Q: What does r²SCAN give for Ca2CuInO3S (P4/nmm, #129)?
A: The volume is 15.2 Å³ per atom.

Q: What does r²SCAN give for Ga3AlAsBi3 (Pmm2, #25)?
A: The incompressibility is 49 GPa.

Task: estimate the GGA-PBEsol result for Co2CrGaO6 (R3) (+1.6% biaxial strain in the (0001) plane, other dimensions held).
Answer: net magnetic moment μ 0.30 μ_B/atom

Q: What does mTASK give for Co3Ni (P-6m2, #187)?
A: The net magnetic moment μ is 1.58 μ_B/atom.

Task: estimate the GLLB-SC result for Na2SeS (P63mc, #186) (-1.6% biaxial strain in the (10-10) plane).
Answer: calculated smallest direct gap 2.117 eV

Q: What does r2SCAN+rVV10 give for Pt3SSe2Te3 (P3m1, #156)?
A: The D(E) averaged from about 0.2 eV below to about 0.2 eV above E_F is 0.268 states/eV per atom.

Task: estimate the HSE result for Sc3InGa2Al4P10 (C2, #5).
Answer: calculated smallest direct gap 1.966 eV

Q: What does r²SCAN give for Ga3Al2N3Sb2 (Cm, #8)?
A: The mass density is 5.199 g/cm³, the average nearest-neighbor distance is 2.058 Å, the lattice parameter a is 20.84 Å, the lattice constant b is 3.222 Å, the lattice constant c is 5.279 Å and the cell angle beta (conventional cell) is 98.69 deg.